Computed values

N2H4 on an amorphous SiO2 film surface with [OH] = 4.1 nm⁻², coverage 0.69 × 10¹⁴ cm⁻², molecular state
functional: r²SCAN+rVV10
remark: one small patch, and a learned potential made the glass; the surface is metastable, as it has a lower form
deformation energy of the substrate: 0.25 eV
distortion energy of the adsorbate, E_dist,ads: 0.00 eV
interaction energy of adsorbate and substrate frozen in their adsorbed geometries: -1.39 eV
E_c^nl contribution to E_ads: -0.17 eV
ΔE_ZPE on adsorption: 0.10 eV
maximum harmonic frequency of the adsorbate: 3549 cm^-1

tricarbonyl(2,3-dimethylbutadiene)ruthenium adsorbed on Si(100)-(2×1), with one Cl on each dimer atom, coverage 0.85 × 10¹⁴ cm⁻², molecular state
functional: r²SCAN+rVV10
deformation energy of the substrate: 0.00 eV
distortion energy of the adsorbate, E_dist,ads: 0.00 eV
interaction energy of adsorbate and substrate frozen in their adsorbed geometries: -0.50 eV
E_c^nl contribution to E_ads: -0.38 eV